{"formula": "monoclinic LuIn4GaN6", "sg": "#12", "xc": "PET-OMAD-S (machine-learned potential)", "Voigt–Reuss–Hill shear modulus [GPa]": 95.79, "Hill Young's modulus EH [GPa]": 243.9, "VRH Poisson's ratio": 0.273, "vL (polycrystal) [km/s]": 5.848, "vt (polycrystal) [km/s]": 3.266, "Debye characteristic temperature from elastic data [K]": 471.0}
{"formula": "tetragonal HfAsSb", "sg": "#129", "xc": "TPSS", "remark": "doubtful: it includes the strain energy of another functional's geometry", "E_f [eV per atom]": -0.46}
{"formula": "B2 ruthenium aluminide", "case": "-3% uniaxial strain along [111]", "xc": "PBEsol+DMFT", "largest long-lived d-shell local moment in the paramagnetic state [μ_B]": 0.131, "highest instantaneous on-site magnetic moment of the d electrons [μ_B]": 1.401, "quasiparticle mass renormalization": 1.201}
{"formula": "monoclinic Sn2Ge2STe2Se", "sg": "#6", "xc": "r2SCAN", "calculated min. direct gap [eV]": 0.826}